When the second intermediate in the aqueous cleavage of the Ge-Sn bond of Ge(OH)3-SnH3 (a cluster model of GeSn) by OH⁻ (3 further explicit waters, etchant at 1 mol/L, associative path; at this point: with the bond broken and a new group on the center) is calculated with ωB97M-V/SMD//B3LYP-D4, the partial charge on the central Ge from IAO population analysis is 1.77 e and the leaving-tin IAO charge is -0.09 e.
We ran ωB97M-V/SMD//B3LYP-D4 on the second transition state in the aqueous cleavage of the Ge-H bond of GeH(GeH3)2-H (a cluster model of germanium) by OH⁻ with N(CH3)4⁺ (3 further explicit waters, etchant at 1 mol/L, its parts already together, direct path with no adduct; at this point: H transfer) and found that its partial charge on the central Ge from IAO population analysis is 0.55 e and its leaving-hydrogen IAO charge is -0.47 e.
When the GeH3-SnH3 cluster model of GeSn at the second transition state of germanium–tin bond scission by OH⁻ in aqueous medium (3 further explicit waters, etchant at 1 mol/L, direct path with no adduct; at this point: H transfer) is calculated with ωB97M-V/SMD//B3LYP-D4, the partial charge on the central Ge from IAO population analysis is 0.79 e and the leaving-tin IAO charge is 0.27 e.